Calculated properties

| compound | space group | system | theory | remark | result |
|---|---|---|---|---|---|
| monoclinic zirconia | - | defect pair of chlorine on the oxygen site and aluminum on the zirconium site (ClO–AlZr), charge +1, spin 1/2, on the O site with 3 Zr at a mean 2.09 Å, about C1 symmetry, nucleus: O with 3 Zr at 2.17 to 2.24 Å, with the most spin | r²SCAN on HSE06 geometries | this charge is never the stable one; in a test radical the isotropic part was over 25% off the all-electron value | ¹⁷O Fermi contact term -89.4 MHz; anisotropic ¹⁷O hyperfine coupling constant b (A∥ = a + 2b) -109 MHz |
| magnesium oxide | Fm-3m | defect pair of a magnesium vacancy and scandium on the magnesium site (VMg–ScMg), charge 0, spin 1/2, about Cs symmetry, nucleus: O with 5 Mg at 2.00 to 2.06 Å, 3.06 Å from the atom with the most spin | DD-PBE0 on HSE06 geometries | HSE06, which gave the structure, may spread the hole too far | ¹⁷O Fermi contact term -3.50 MHz; anisotropic ¹⁷O hyperfine coupling constant b (A∥ = a + 2b) -4.25 MHz; ¹⁷O quadrupole coupling constant 1.15 MHz; Voronoi atomic spin population ρ 0.023 electrons |
| β-Ga2O3 | C2/m | Si on Ga's site next to Zn on Ga's site, charge +1, spin 1/2, on the Ga site with 4 O at a mean 1.84 Å and the Ga site with 4 O at a mean 1.84 Å, about C1 symmetry, nucleus: O with 3 Ga at 1.87 to 2.01 Å, 2.4 Å from the atom with the most spin | DD-PBE0 on HSE06 geometries | - | ¹⁷O Fermi contact term -51.4 MHz; anisotropic ¹⁷O hyperfine coupling constant b (A∥ = a + 2b) -36.3 MHz; ¹⁷O quadrupole coupling constant 1.65 MHz; Voronoi atomic spin population ρ 0.213 electrons |
| corundum (alumina) | - | ruthenium on the aluminum site (RuAl), charge +1, spin 1, about C1 symmetry, nucleus: O with 3 Al at 1.89 to 2.06 Å and 1 Ru at 1.98 Å, 1.98 Å from the atom with the most spin | r²SCAN on HSE06 geometries | in a test radical the isotropic part was over 25% off the all-electron value | ¹⁷O Fermi contact term -5.07 MHz; anisotropic ¹⁷O hyperfine coupling constant b (A∥ = a + 2b) -3.79 MHz |